DFT results

MoF5* → MoF4* + F* step on Mo3Si(110) with Si termination and 14.8 F per nm² preadsorbed, 1.35 nm² cell
functional: harmonic transition-state theory on r2SCAN+rVV10//rev-vdW-DF2
remark: the same calculation in rev-vdW-DF2 missed its lab check on clean surfaces' barriers; the surface itself rearranges; an adsorbed state may be short-lived; the layer has a lower arrangement that the search missed; the layer rearranges into a higher form than its reference, and a lower one may exist; may include a further rebuilding of the surface; only an estimate, as no saddle converged; may be too fast, as any rise to the separated fragments isn't counted
lg(k_fwd/s⁻¹) at 200 °C: -3.1
lg(k_fwd/s⁻¹) at 300 °C: -0.5
lg(k_fwd/s⁻¹) at 400 °C: 1.4

Si28B6P4O75 glass (a borophosphosilicate with Si, B and P in the atomic proportions 14:3:2), reaction Si-O + HCl → Si-Cl + H-O of one molecule with one Si-O bond, at one 1.62 Å bond picked for a low transition state, with the attacked Si bonded to 4 O, and the leaving O to 2 Si at an angle of 137° to the bond
functional: r2SCAN+rVV10
remark: this method missed its lab check on reaction energies; the glass is a bond-switching model
reaction free energy (25 °C, 1 bar of each gas): 1.09 eV
reaction free energy (400 °C, 1 bar of each gas): 1.66 eV
reaction free energy (900 °C, 1 bar of each gas): 2.39 eV

one Cr adatom at the A step of Rh(111), the step with a square microfacet
functional: transition-state theory on r2SCAN+rVV10 with PBEsol's prefactor
remark: this method missed its lab check on barriers; the slab's magnetism may be an artefact; only a scale, as the barrier is under 3 kT
k_terrace per path for hopping (T = 250 °C): 3.3e+11 s⁻¹
k_terrace per path for hopping (T = 400 °C): 5.4e+11 s⁻¹

bare r-TiO2(110) (rutile phase), surface Ti atom (bonded to 5 O, and to N of the adsorbate; 0.9 Å below the adsorbate-free surface's top heavy atom) beside reacted Hf(NMe2)4 (split into C6H18HfN3 (on O and Ti) and C2H6N (on Ti)), coverage 0.87 per nm²
functional: r2SCAN on r2SCAN+rVV10 geometries
remark: other products may be lower
Bader atomic charge q(Ti) in the electronic ground state: 2.24 e

amorphous Ga-Zn-O with Ga:Zn = 1:1, Ga atom (bonded to 4 O at 1.81 to 1.93 Å), defect-free, quenched sample 7
functional: HSE06 on r2SCAN geometries
remark: such values missed their lab check; a learned potential made the glass
C_Q (e²qQ/h) of ⁷¹Ga: 18.0 MHz

alpha-germanium, Co_{Ge}, at the measured lattice, charge -1, spin 1, about C3v symmetry, nucleus: Ge with 4 Ge at 2.44 to 2.46 Å, 3.99 Å from the atom with the most spin, mean of 3 alike
functional: hybrid DFT (HSE06)
remark: sensitive to the k-mesh
atomic spin population (Voronoi partitioning): -0.013 electrons
spin-up minus spin-down p occupation in the atom's PAW sphere: -0.011 electrons

amorphous SiO2 with a surface OH density of 4.1 nm⁻², band of the umbrella of CH3 bonded to C (mixed with the wag of CH2 bonded to C and O; 2 modes per cell) at the reacting site after the step O-H* + SiMe3(OEt) → O-SiMe2(OEt)* + CH4, 1.5 nm² cell
functional: DFT (PBEsol)
remark: not checked against measurements; one small patch, and a learned potential made the glass; the product may have lower forms
infrared band strength per cell for out-of-plane polarisation: 1.7 km/mol

bare (110)-oriented Mo, band of the umbrella of CH3 bonded to O (one mode per cell) at the reacting site before the step OMe* + H* → MeOH (earlier: MeOH dissociates at a bond to H), 1.1 nm² cell
functional: r2SCAN+rVV10
remark: such values missed their lab check in r2SCAN+rVV10
harm. freq.: 1443 cm⁻¹
harmonic wavenumber ν̃ of the deuterated analogue (D instead of H): 1084 cm⁻¹